Simulation summary

According to PBEsol, a (0001)-oriented surface of α-quartz silica [P3221] (7.3 Å thick) has an electron affinity χ of 4.9 eV. Measurements on SiO2 (phase not stated) find an electron affinity of 0.9 eV.
According to PBE, the (100) surface of HfTiSi2 [Pmn21] (3.7 Å film) (remark: doubtful: it includes the strain energy of another functional's geometry) has a surface formation energy of 1.9 J/m^2.
At the r2SCAN level, a (111)-oriented surface of α-AuTi3 (13.9 Å thick) shows a DOS within ~0.2 eV of EF of 1.459 states/eV per atom.
According to r²SCAN+D3(BJ), substitutional hafnium on the zirconium site (Hf_{Zr}) in ZrMoS4 [R3m] (1-in-4 replacement) (remark: doubtful) has a DOS within ~0.4 eV of EF of 0.155 states/eV per atom.
At the PBE+D4 level, a (100)-oriented surface of In2AsSb [Pmn21] (6.8 Å thick) (remark: doubtful: it includes the strain energy of another functional's geometry) shows a surface formation energy of 0.6 J/m^2.
At the PBEsol level, a (001)-oriented surface of m-hafnium oxide (7.8 Å thick) shows an ionization potential (IP) of 7.2 eV.
According to PBEsol, a (001)-oriented surface of cubic V4GaS8 (4.9 Å thick) has a net spin moment of 0.2 μB/atom.
According to PBEsol, neutral hydrogen at an interstitial site (H_{i}) in KReO4 (potassium perrhenate) [C2/c] (24 atoms per supercell) (remark: doubtful) has a largest single-site spin moment (m_max) of 0.595 Bohr magnetons.
At the PBEsol level, a (10-10)-oriented surface of wurtzite zinc sulfide [P63mc] (6.6 Å thick) shows a surface formation energy of 0.5 J/m^2.
At the PBEsol level, a neutral nitrogen vacancy defect (v_{N}) (next to 6 In) in ScInN2 [R-3m] (32-atom supercell, referenced to the pure elements) (remark: doubtful) shows a defect formation energy of 1.6 eV.
According to MACE-MPA-0 (machine-learned potential), substitutional indium on the cadmium site (In_{Cd}) in CdSiCTe [R3m] (1-in-7 replacement) has a substitutional energy of -0.8 eV.
At the PBE level, a neutral nitrogen vacancy defect (v_{N}) in HfNbCN [P4/mmm] (32 atoms per supercell) shows a DOS within ~0.4 eV of EF of 0.365 states/eV per atom.
At the r²SCAN+D3(BJ) level, substitutional arsenic on the sulfur site (As_{S}) (site 2 of 4) in MgZn3S4 [P3m1] (dopant: As, 6.25%) (remark: doubtful: the moment doesn't fit the electron count, so bands are partly filled on this k-mesh) shows a net magnetic moment of the simulation cell (spin only) of 0.778 Bohr magnetons and a largest single-site spin moment (m_max) of 0.223 Bohr magnetons.
According to PBE, a (100)-oriented surface of FeB-type titanium monosilicide (16.3 Å thick) has a DOS within ~0.2 eV of EF of 0.528 states/eV per atom.
At the LDA level, a (11-20)-oriented surface of Hg2AsI [R3m] (8.9 Å thick) shows an ionization potential (IP) of 5.3 eV.
At the PET-OMat-S (machine-learned potential) level, Ge7Si5 [C2] shows an incompressibility of 70 GPa.
At the r²SCAN+D3(BJ)-ATM level, a neutral carbon vacancy defect (v_{C}) (site 4 of 4) in SnC (tin carbide) [P63mc] (48 atoms per supercell) (remark: doubtful) shows a net magnetic moment of the simulation cell (spin only) of 0.250 Bohr magnetons and a largest single-site spin moment (m_max) of 0.011 Bohr magnetons.
At the LDA level, a 2D sheet of Ge2Sb2S5 [P-3m1] (layer number N = 1) shows an electron affinity χ of 5.0 eV.
According to PBEsol, TiSi2-type titanium digermanide has a DOS within ~0.4 eV of EF of 0.374 states/eV per atom.
At the PBE+D4 level, a sheet of GaTeCl [Pnnm] (2 layers) shows an ionization potential (IP) of 6.5 eV.
According to PBE, tetragonal barium peroxide has a calculated widest band gap in the vicinity of the Fermi level of 2.265 eV and a calculated energy gap between occupied and unoccupied states of 2.265 eV.
At the PET-OMAD-S (machine-learned potential) level, In2AlAs2Sb [P3m1] shows a G_Hill of 23.54 GPa, a Young's modulus (Voigt–Reuss–Hill average) of 61.23 GPa, a C11 of 82.67 GPa, a C12 of 34.81 GPa, a C13 of 30.96 GPa and a C33 of 102.8 GPa.
At the PET-MAD-S 1.6 (machine-learned potential) level, TiHfCN [P4/mmm] shows a G_Hill of 168.1 GPa, a Young's modulus (Voigt–Reuss–Hill average) of 414.3 GPa, a C11 of 455.3 GPa, a C12 of 187.9 GPa, a C13 of 112.0 GPa and a C33 of 590.8 GPa.
At the PBEsol level, a (101)-oriented surface of RuSn2 [I4/mcm] (10.6 Å thick) shows a surface formation energy of 1.1 J/m^2.